| compound | space group | system | method | remark | result |
|---|---|---|---|---|---|
| KTlO2 | R3m | - | RPA@r²SCAN | - | E_f -1.18 eV per atom |
| HfZrS4 | P2/m | -2% uniaxial strain along [010] | rVV10 | - | lowest optical phonon frequency at Γ (imaginary shown as negative) 20.78 1/cm |
| Ga3Al2AsSb4 | R3m, rhombohedral | - | PBEsol | - | E_f -0.14 eV per atom |
| Ti3SnH | Pm-3m, cubic | - | BEEF-vdW | - | E_f -0.35 eV per atom |
| Ni4Au | C2/m | - | HSE06 | doubtful: the cell isn't fully relaxed | total magnetic moment per atom 0.74 μ_B/atom |
| ScPt2In | P4/mmm, tetragonal | - | PBEsol | - | bulk modulus K 159 GPa |
| w-BN | P63mc | -4.5% uniaxial strain along [11-20] | r2SCAN | - | average lateral strain 0.409 % |
| D022 NbNi3 | - | +2% uniaxial strain along [001] | PBEsol | - | theoretical band-gap energy 0.00 eV |
| BaMgIn3 | I-4m2, tetragonal | - | MACE-MPA-0 (machine-learned potential) | - | lowest optical phonon frequency at Γ (imaginary shown as negative) 26.25 1/cm |
| Sn2ZnN | P63/mmc, hexagonal | on the lattice of Ti2ZnN | vdW-DF-cx | - | density of states N(E) averaged over approximately E_F ± 0.2 eV 0.320 states/eV per atom |
| CsK2Ag3C6 | C2/m | - | r2SCAN | - | density 3.180 g/cm³; mean nearest-neighbor separation 1.903 angstrom; a-axis lattice constant 12.23 angstrom; lattice constant b 6.371 angstrom; lattice parameter c 8.250 angstrom; conventional-cell β 99.69 degrees |
| HfO2 (hafnium oxide) | Pbcn, orthorhombic | on the lattice of TiO2 | r2SCAN | - | mean nearest-neighbor separation 1.967 angstrom; Hf-site bond length averaged over the 6 nearest neighbours 2.037 angstrom |